DFT results

1. YCuOSe (space group P4/nmm), holes: HSE06 with spin–orbit coupling maximum PF/τ at 300 K 11 ×10¹⁰ W/(m K² s), maximum PF/τ at 600 K 30 ×10¹⁰ W/(m K² s), maximum PF/τ at 900 K 48 ×10¹⁰ W/(m K² s)
2. bütschliite K2CaC2O6, p-type carriers: HSE06 with spin–orbit coupling maximum PF/τ at 300 K 8.9 ×10¹⁰ W/(m K² s), maximum PF/τ at 600 K 23 ×10¹⁰ W/(m K² s), maximum PF/τ at 900 K 31 ×10¹⁰ W/(m K² s)
3. HfPtGe (space group Pnma), electrons: r²SCAN with spin–orbit coupling (remark: The undoped crystal's own electrons and holes change the coefficient by 10 μV/K or more up to 10²⁰ per cm³ at 300 K, up to 10²⁰ at 600 K and up to 10²¹ at 900 K, and the second set's often at heavier doping and lower temperature too. Those values hang on the overlap, and on giving electrons and holes the same relaxation time. HSE06 gives these bands no gap) maximum PF/τ at 300 K 4.9 ×10¹⁰ W/(m K² s), maximum PF/τ at 600 K 14 ×10¹⁰ W/(m K² s), maximum PF/τ at 900 K 25 ×10¹⁰ W/(m K² s)
4. PdTmAs (space group Pnma), electron transport: r²SCAN with spin–orbit coupling (remark: The undoped crystal's own electrons and holes change the coefficient by 10 μV/K or more up to 10¹⁹ per cm³ at 300 K, up to 10²⁰ at 600 K and up to 10²⁰ at 900 K, and the second set's often at heavier doping and lower temperature too. Those values hang on the gap, and on giving electrons and holes the same relaxation time. r2SCAN usually makes a gap too narrow. In the DFT code and without spin-orbit coupling, HSE06 gives these bands no gap) maximum PF/τ at 300 K 15 ×10¹⁰ W/(m K² s), maximum PF/τ at 600 K 40 ×10¹⁰ W/(m K² s), maximum PF/τ at 900 K 64 ×10¹⁰ W/(m K² s)